1. PdCu5Al6 (Cmmm): r2SCAN meta-GGA absorption of a small sphere in water (400 to 700 nm) 9.7 μm²/μm³, absorption of a small sphere in water (700 to 1350 nm) 3.4 μm²/μm³